DFT results

1. hafnium zirconium nitride (HfZrN2) (space group P4/mmm), (110) facet, 9.0 Å film: DFT-PBEsol computed VBM–CBM gap 0.00 eV
2. CoCu3 intermetallic (space group Fm-3m): DFT (r2SCAN) magnetic moment per atom 0.49 μ_B/atom
3. InSbSeTe2 (space group R3m), sheet, 1 layer: PET-MAD-S 1.6+D3(BJ) (machine-learned potential) E_f -0.29 eV/atom
4. hafnium zirconium tin sulfide (HfZrSn2S8) (space group Pm): PBE+D3(BJ) average interlayer spacing 5.802 Å